{"compound": "InAs (F-43m) with Hf on 3.12% of the In sites (5.6×10²⁰ cm⁻³)", "system": "periodic array of neutral dopants, at the undoped r2SCAN+rVV10 lattice, no spin-orbit coupling", "method": "LAK on r2SCAN geometries", "remark": "not checked against measurements; dopant states pin the Fermi level, so the carrier count is an estimate", "first moment of the lowest majority-spin Hf d conduction-band level above the VBM [eV]": 1.69, "E_min(Hf d, majority spin, CB) − E_VBM [eV]": 1.61, "top of the lowest hafnium d level, majority spin, in the conduction band, above the valence band edge [eV]": 1.80, "occupation of the lowest conduction-band Hf d level in the majority spin channel [%]": 30, "Hf contribution to the lowest Hf d level in the conduction band, majority-spin channel [%]": 58}